Computed values

Q: What does r²SCAN ΔSCF on r²SCAN+rVV10 geometries give for a surface Al atom (bonded to 3 O, and to Cl of the adsorbate; 0.2 Å above the adsorbate-free surface's top heavy atom) beside intact adsorbed Cl2 on bare α-Al2O3(0001) (coverage 0.73 per nm²) (remark: its lab check passed, but had no case like this; at best metastable, as a reacted form is lower)?
A: The core-level Al 2p3/2 binding-energy shift (relative to the substrate's own line) is 0.22 eV, the initial-state part of the Al 2p3/2 shift (relative to the substrate's own line) is -0.03 eV and the final-state (screening) part of the Al 2p3/2 shift (relative to the substrate's own line) is 0.25 eV.